* H1 Na1 in Fm-3m: GGA-PBEsol largest normal-mode wavenumber at the simulation cell's Brillouin-zone center 840.3 1/cm
* Cl5 Cs2 I1 Pb1 Sn1 in Pmmm: PET-OMat-S (machine-learned potential) largest normal-mode wavenumber at the simulation cell's Brillouin-zone center 227.3 1/cm